Computed values

compound	space group	case	method	result
fcc Zr	-	Hf_{Zr}, 1 in 27	r2SCAN+SOC	average DOS within approximately ±0.4 eV of the Fermi level 1.400 states/eV per atom
HfTa₂Pt₂S₁₀	P1̄	-	BEEF-vdW	average DOS within approximately ±0.4 eV of the Fermi level 0.296 states/eV per atom
Nb₅Se₄	I4/m	Y_{Nb} (7-fold site), 1 in 15	HISS	average DOS within approximately ±0.4 eV of the Fermi level 0.367 states/eV per atom
Ca₃MgB₁₆	Pm	-	DFT-PBEsol	average DOS within approximately ±0.4 eV of the Fermi level 0.028 states/eV per atom; ΔH_mix relative to MgB₄ (Pnma) and CaB₄ (Pnma) 9.806 meV/atom
B8 AlP	-	Sn_{Al}, 1 in 36	DFT-HSE06	average DOS within approximately ±0.4 eV of the Fermi level 0.119 states/eV per atom
La₃Pt₂CuIn₃	P31m	Gd_{La}, 1 in 9	DFT-PBEsol	average DOS within approximately ±0.4 eV of the Fermi level 0.568 states/eV per atom; degree of spin polarisation around EF -3.04 %; M_tot per cell 7.077 μ_B; maximum local spin moment 6.952 μ_B
Ca₂Zn₇In	C222	Li_{Zn} (site 3 of 5), 1 in 21	DFT-r2SCAN	average DOS within approximately ±0.4 eV of the Fermi level 0.414 states/eV per atom
Ge₃Sb₂Se₂Te₄	Cm	neutral Se_{Ge} (site 2 of 3), 33-atom cell	rVV10	average DOS within approximately ±0.4 eV of the Fermi level 0.330 states/eV per atom